Simulation summary

| Formula | Symmetry | Case | Functional | Remark | Result |
|---|---|---|---|---|---|
| In4Ga2P3Sb3 | P3m1 | - | DFT-PBE | - | volume 29.9 Å³/atom |
| orthorhombic LiCH3O3 | No. 33 | - | MACE-MPA-0+D3(BJ) (machine-learned potential) | - | lowest optical phonon at the zone centre (negative if imaginary) 43.95 cm⁻¹ |
| tetragonal CsRbCl2 (cesium rubidium chloride) | No. 123 | under biaxial strain of -1% in the (001) plane | PW91 | - | theoretical band gap 4.96 eV |
| trigonal CrMnP2 (chromium manganese phosphide) | No. 164 | - | DFT (LDA) | - | net magnetic moment 0.30 μB/atom |
| rhombohedral Cd2SSe | No. 160 | - | DFT-PBE | - | theoretical smallest direct gap 0.627 eV |
| orthorhombic Sn2ZrTiO6 (tin zirconium titanium oxide) | No. 25 | - | DFT-PBE | without LO-TO splitting | highest zone-center phonon frequency 779 cm-1 |
| rhombohedral SnIn2ZrO6 (tin indium zirconium oxide) | No. 155 | - | HSE06@PBE | - | theoretical band gap 2.49 eV |
| ZnCdO2 | Cm | -1% biaxial strain in the (010) plane | PET-OMAD-S (machine-learned potential) | - | energy relative to the unstrained cell 1.133 meV/atom; mean in-plane stress, positive in tension -1.268 GPa |